First-principles data

B2MnO6Sr (#148); HSE; calculated widest gap near the Fermi level: 3.567 eV; calculated gap between filled and empty levels: 3.567 eV; largest spin moment on one atom: 2.972 μB
Al5Sb3Te3 (#25), neutral Sb-site vacancy (V_Sb) (site 2 of 2), 44-atom cell; r²SCAN; net spin moment of the cell: 1 μB; largest spin moment on one atom: 0.249 μB
Mg5NiPt6 (#71), neutral B interstitial (B_i), 36-atom cell; BLYP; density of states within about 0.4 eV of the Fermi level: 0.410 states/eV per atom
RuZr5 (#12), (100) surface, 10.2 Å film; r2SCAN+SOC; work function: 3.39 eV
Au2BaS4Sn (#23), substitutional Cl impurity at the S site (Cl_S), 1 in 16; HSE (remark: doubtful); calculated widest gap near the Fermi level: 0.903 eV
TiRuAl2 (F-43m); GGA-PBEsol; calculated band gap: 0.49 eV
In2AlNP2 (Imm2), (010) surface, 3.9 Å film; HSE; calculated band gap: 1.35 eV
Ta2S3 (P6322), Sb substituting for Ta (site 1 of 3), 1 in 24; HSE; density of states within about 0.4 eV of the Fermi level: 0.332 states/eV per atom
Pb5SnS6 (P2/m), (110) surface, 3.6 Å film; DFT-LDA; electron affinity: 3.85 eV
Mo3VTe8 (P-6m2), neutral Te vacancy (site 3 of 4), 36-atom cell; SOGGA (remark: doubtful: the moment doesn't fit the electron count, so bands are partly filled on this k-mesh); net spin moment of the cell: 4.628 μB; largest spin moment on one atom: 0.914 μB
CuInSe3SnTe (#1); PET-MAD-S 1.6+D3(BJ) (machine-learned potential); transverse speed of sound in a polycrystal: 1.774 km/s; elastic Debye temperature: 194.6 K
HgMg2Se3 (#9), (010) surface, 6.4 Å film; GGA-PBEsol; surface energy: 0.38 J/m²
GaIr2Ti (#123), substitutional Sn impurity at the Ga site (Sn_Ga), 1 in 8; vdW-DF-cx (remark: doubtful: it includes the strain energy of another functional's geometry); substitution energy: 1.04 eV
Hf2ZrIrAu2Al3 (Amm2), (010) surface, 17.5 Å film; WC (remark: doubtful: it includes the strain energy of another functional's geometry); surface energy: 2.08 J/m²
AsGa3In2Sb4 (#44), (100) surface, 8.7 Å film; HSE; ionization energy: 4.87 eV
Y2LuScS6 (C2/m); r²SCAN; volume: 21.5 Å³ per atom